First-principles data

DFT (PBEsol) gives a neutral Pd vacancy in PdCu4 [C2/m] (30-atom cell, Pd-rich) a ΔE_f of 1.61 eV.